With r2SCAN on HSE06 geometries, we obtain for Lu on Hf's site next to Sn on Hf's site in monoclinic HfO2 (space group P21/c) (charge 0, spin 1/2, about C1 symmetry, nucleus: Sn with 6 O at 2.00 to 2.13 Å, part of the defect, 2.68 Å from the atom with the most spin) a N↑ − N↓ in the atom's Voronoi cell of -0.006 electrons.